{"compound": "rutile GeO₂", "system": "interstitial K atom", "method": "hybrid DFT (HSE06)", "minimum K–O interatomic distance in charge state +1 [Å]": 2.15}